Computed values

| crystal | space group | system | theory | remark | volume [A^3/atom] |
|---|---|---|---|---|---|
| PbSiTeO6 | P-6c2, #188 | - | PBEsol | - | 13.1 |
| C8H7PO2 | P2_1, #4 | - | SevenNet-0+D3(BJ) (machine-learned potential) | doubtful: it relaxed to a cell whose proportions differ from the given one's by over 8% | 10.3 |
| Y2Cu2In | P4/mbm, #127 | - | PET-OMat-S (machine-learned potential) | - | 21.2 |
| Ge2PN3 | P2_1, #4 | - | r2SCAN | - | 12.2 |
| TaPt4S6Se4 | P3m1, #156 | - | rev-vdW-DF2 | - | 19.8 |
| LiPt4Ni2Pd2 | Imm2, #44 | - | PBEsol | - | 13.5 |
| KNaBi2Ti4O12 | Amm2, #38 | - | r2SCAN | - | 12.7 |
| AgCu7 | P-6m2, #187 | pressure: 9 GPa | r2SCAN | - | 12.7 |
| Ti2Nb4Ni9 | Cm, #8 | - | r2SCAN | - | 13.1 |
| ZnInPSe | R3m, #160 | - | PBEsol | - | 24.0 |
| NaAuC2 | P4/mmm, #123 | ε_biax = +2% in the (001) plane | SCAN+rVV10 | - | 18.1 |
| Ga2Al2BAs5 | R3m, #160 | uniaxially strained by -2.4% along [0001] | PBEsol | - | 20.7 |